BaCdOPo (P63mc), neutral Po vacancy, 32-atom cell
functional: hybrid DFT (HSE06)
calculated largest gap near EF: 0.826 eV
calculated E_gap (HOMO-LUMO): 0.826 eV

K2VBr6 (C2/m, #12), (001) face, film 17.8 angstroms in thickness
functional: r2SCAN+D3(BJ)-ATM
surface energy γ: 0.15 J/m2

Sn2GeSi (Pm, #6)
functional: DFT-PBEsol
density of electronic states g(E) within roughly 0.4 eV on either side of the Fermi level: 0.096 states/eV per atom

BaScAuTe3 (P21/m, #11), (001) face, film 9.6 angstroms in thickness
functional: PET-OMAD-S (machine-learned potential)
surface energy γ: 0.28 J/m2